Calculated properties

OFR2 run on BaGa3Mg (space group F222) finished: DOS within ~0.4 eV of EF = 0.336 states/eV per atom
HISS run on HfInZr (space group I4mm) finished: theoretical VBM–CBM gap = 0.00 eV